With r2SCAN, we obtain for Na2YScSe4 (space group P2/m) a V/N of 24 Å³ per atom.
Calculations on the (110) surface of AsO4Pd (space group I41md, tetragonal) (4.6 Å thick film) with PBEsol+DMFT yield a long-time d-shell moment in the paramagnet (maximum over sites) of 0.823 μB and a largest unscreened (instantaneous) d-shell local moment of 1.227 μB.